Simulation summary

With DFT (r2SCAN), we obtain for an In atom (bonded to 6 O; 3.12 Å from the defect) at interstitial H (charge +1; as a hydroxyl; nearest metals Ga at 2.6 Å, In at 2.7 Å, In at 2.8 Å, In at 2.8 Å and Ga at 3.1 Å) in amorphous indium-gallium oxide (2:1 In:Ga) (remark: not checked against measurements; a learned potential made the glass; without the cell's charged background, about 0.2 eV higher per unit of positive charge; with the core hole its sign may differ) an initial-state chemical shift of the In 1s binding energy from its mean in the defect-free film of 0.43 eV and an initial-state In 1s core-level binding energy shift relative to the same atom in the defect-free structure of 0.11 eV. Calculations on an In atom (with a share of the trapped electrons; neighbours O at 2.10, 2.11 and 2.13 Å; nearest metal In at 2.76 Å; 1.49 Å from the defect) at an O vacancy with one H 3.4 Å away (charge -1; as H on metal; the missing O was bonded to 3 In and 1 Ga; the metals nearest to the vacant site are In at 1.5 Å, In at 2.0 Å, Ga at 2.2 Å, In at 3.3 Å and Ga at 3.6 Å) in amorphous indium-gallium oxide (1:1 In:Ga) with DFT (r2SCAN) (remark: not checked against measurements; a learned potential made the glass; metals trap two of the electrons, and in HSE06 such forms are almost never as stable as charge +1; without the cell's charged background, about 0.2 eV higher per unit of positive charge; with the core hole its sign may differ) yield an initial-state chemical shift of the In 1s binding energy from its mean in the defect-free film of 0.26 eV and an initial-state In 1s core-level binding energy shift relative to the same atom in the defect-free structure of 0.17 eV. With DFT (r2SCAN), we obtain for an In atom (bonded to 5 O; to 6 O without the defect; 2.77 Å from the defect) at an O vacancy holding one H (charge -1; as H on metal; the missing O was bonded to 2 In and 2 Ga; nearest metals Ga at 1.6 Å, In at 2.1 Å, Ga at 2.2 Å, In at 2.8 Å and Zn at 3.4 Å) in amorphous In-Ga-Zn-O (In:Ga:Zn = 3:2:1) (remark: not checked against measurements; a learned potential made the glass; it may ionize in a larger cell; metals trap two of the electrons, and in HSE06 such forms are almost never as stable as charge +1; without the cell's charged background, about 0.2 eV higher per unit of positive charge; with the core hole its sign may differ) an initial-state chemical shift of the In 1s binding energy from its mean in the defect-free film of -0.01 eV and an initial-state In 1s core-level binding energy shift relative to the same atom in the defect-free structure of 0.01 eV. Calculations on an In atom (bonded to 6 O; 2.76 Å from the defect) at interstitial H (charge -1; as a hydroxyl; nearest metals In at 2.7 Å, In at 2.8 Å, Zn at 2.9 Å, In at 3.2 Å and In at 3.3 Å) in amorphous In-Ga-Zn-O (In:Ga:Zn = 10:1:1) with DFT (r2SCAN) (remark: not checked against measurements; a learned potential made the glass; it may ionize in a larger cell; metals trap two of the electrons, and in HSE06 such forms are almost never as stable as charge +1; without the cell's charged background, about 0.2 eV higher per unit of positive charge; with the core hole its sign may differ) yield an initial-state chemical shift of the In 1s binding energy from its mean in the defect-free film of -0.05 eV and an initial-state In 1s core-level binding energy shift relative to the same atom in the defect-free structure of 0.28 eV. Calculations on an In atom (neighbours O at 2.13, 2.14, 2.15, 2.19, 2.25 and 2.41 Å; nearest metal Ga at 3.15 Å; 2.79 Å from the defect) at interstitial H (charge +1; as a hydroxyl; nearest metals Ga at 2.5 Å, In at 2.6 Å, Zn at 2.7 Å, In at 2.8 Å and Ga at 2.8 Å) in amorphous In-Ga-Zn-O (In:Ga:Zn = 2:3:1) with DFT (r2SCAN) (remark: not checked against measurements; a learned potential made the glass; without the cell's charged background, about 0.2 eV higher per unit of positive charge; with the core hole its sign may differ) yield an initial-state chemical shift of the In 1s binding energy from its mean in the defect-free film of 0.15 eV and an initial-state In 1s core-level binding energy shift relative to the same atom in the defect-free structure of 0.46 eV. With DFT (r2SCAN), we obtain for an In atom (bonded to 6 O; 3.73 Å from the defect) at an O vacancy holding two H (charge 0; as two H on metals; the missing O was bonded to 3 In; nearest metals In at 1.8 Å, In at 2.2 Å, In at 2.3 Å, In at 3.1 Å and In at 3.3 Å) in amorphous In-Zn oxide (In:Zn = 5:1) (remark: not checked against measurements; a learned potential made the glass; includes a lasting rearrangement of the glass; with the core hole its sign may differ) an initial-state chemical shift of the In 1s binding energy from its mean in the defect-free film of -0.17 eV and an initial-state In 1s core-level binding energy shift relative to the same atom in the defect-free structure of 0.10 eV. With DFT (r2SCAN), we obtain for an In atom (bonded to 5 O; 3.42 Å from the defect) at interstitial H (charge -1; as a hydroxyl; nearest metals Zn at 2.5 Å, Zn at 2.6 Å, Zn at 2.6 Å, In at 2.7 Å and In at 2.8 Å) in amorphous indium-zinc oxide (2:1 In:Zn) (remark: not checked against measurements; a learned potential made the glass; it may ionize in a larger cell; metals trap two of the electrons, and in HSE06 such forms are almost never as stable as charge +1; without the cell's charged background, about 0.2 eV higher per unit of positive charge; with the core hole its sign may differ) an initial-state chemical shift of the In 1s binding energy from its mean in the defect-free film of 0.26 eV and an initial-state In 1s core-level binding energy shift relative to the same atom in the defect-free structure of -0.11 eV. With DFT (r2SCAN), we obtain for an In atom (bonded to 6 O; to 5 O without the defect; 1.97 Å from the defect) at an O vacancy (charge +2; the missing O was bonded to 2 In and 2 Zn; nearest metals In at 2.0 Å, In at 2.2 Å, Zn at 2.6 Å, Zn at 2.9 Å and Zn at 3.1 Å) in amorphous In-Ga-Zn-O (In:Ga:Zn = 3:1:1) (remark: not checked against measurements; a learned potential made the glass; includes a lasting rearrangement of the glass; without the cell's charged background, about 0.2 eV higher per unit of positive charge; with the core hole its sign may differ) an initial-state chemical shift of the In 1s binding energy from its mean in the defect-free film of 0.70 eV and an initial-state In 1s core-level binding energy shift relative to the same atom in the defect-free structure of 0.32 eV. With DFT (r2SCAN), we obtain for an In atom (neighbours O at 2.07, 2.12, 2.15, 2.22, 2.26 and 2.52 Å; nearest metal Zn at 3.12 Å) in amorphous In-Ga-Zn-O (In:Ga:Zn = 1:1:2) (defect-free, quenched sample 8) (remark: not checked against measurements; a learned potential made the glass) an initial-state chemical shift of the In 1s binding energy from its mean in the defect-free film of -0.04 eV. With DFT (r2SCAN), we obtain for an In atom (bonded to 5 O; 1.79 Å from the defect) at an O vacancy with one H 3.5 Å away (charge -1; as H on metal; the missing O was bonded to 2 In and 1 Ga; the metals nearest to the vacant site are In at 1.7 Å, In at 1.8 Å, In at 2.1 Å, In at 3.0 Å and In at 3.6 Å) in amorphous In-Ga-Zn-O (In:Ga:Zn = 4:1:1) (remark: not checked against measurements; a learned potential made the glass; it may ionize in a larger cell; metals trap two of the electrons, and in HSE06 such forms are almost never as stable as charge +1; without the cell's charged background, about 0.2 eV higher per unit of positive charge; with the core hole its sign may differ) an initial-state chemical shift of the In 1s binding energy from its mean in the defect-free film of 0.24 eV and an initial-state In 1s core-level binding energy shift relative to the same atom in the defect-free structure of 0.39 eV. Calculations on an In atom (with a share of the trapped electrons; neighbours O at 2.15, 2.20, 2.22, 2.32 and 2.48 Å; nearest metal In at 2.82 Å; 3.98 Å from the defect) at interstitial H (charge -1; as a hydroxyl; nearest metals In at 2.5 Å, In at 2.6 Å, In at 2.7 Å, In at 2.8 Å and In at 2.9 Å) in glassy In<sub>2</sub>O<sub>3</sub> with DFT (r2SCAN) (remark: not checked against measurements; a learned potential made the glass; it may ionize in a larger cell; metals trap two of the electrons, and in HSE06 such forms are almost never as stable as charge +1; includes a lasting rearrangement of the glass; without the cell's charged background, about 0.2 eV higher per unit of positive charge; with the core hole its sign may differ) yield an initial-state chemical shift of the In 1s binding energy from its mean in the defect-free film of 0.51 eV and an initial-state In 1s core-level binding energy shift relative to the same atom in the defect-free structure of 0.37 eV. With DFT (r2SCAN), we obtain for an In atom (bonded to 5 O; 3.71 Å from the defect) at an O vacancy holding two H (charge 0; as two H on metals; the missing O was bonded to 2 In and 1 Zn; nearest metals Zn at 1.8 Å, In at 1.9 Å, In at 2.4 Å, In at 3.1 Å and Zn at 3.6 Å) in amorphous indium-zinc oxide (1:2 In:Zn) (remark: not checked against measurements; a learned potential made the glass; with the core hole its sign may differ) an initial-state chemical shift of the In 1s binding energy from its mean in the defect-free film of 0.30 eV and an initial-state In 1s core-level binding energy shift relative to the same atom in the defect-free structure of 0.09 eV. Calculations on an In atom (bonded to 4 O; 3.93 Å from the defect) at an O vacancy (charge 0; the missing O was bonded to 2 In and 2 Zn; nearest metals In at 1.2 Å, Zn at 2.0 Å, In at 2.5 Å, Zn at 2.7 Å and Zn at 3.6 Å) in amorphous indium-zinc oxide (1:5 In:Zn) with DFT (r2SCAN) (remark: not checked against measurements; a learned potential made the glass; with the core hole its sign may differ) yield an initial-state chemical shift of the In 1s binding energy from its mean in the defect-free film of 0.53 eV and an initial-state In 1s core-level binding energy shift relative to the same atom in the defect-free structure of 0.03 eV.